Task: estimate the HSE06 result for Sc3RuLi2 (P4/mmm).
Answer: electronic DOS in a window of about ±0.4 eV centered on the Fermi energy 0.581 states/eV per atom, spin polarisation of the electronic states near the Fermi level 7.39 % and largest local magnetic moment (spin contribution) 0.329 μ_B

Q: What does rev-vdW-DF2 give for HfNbSn2S4Se4 (P-1) (remark: doubtful: it includes the strain energy of another functional's geometry)?
A: The enthalpy of formation is -0.75 eV/atom.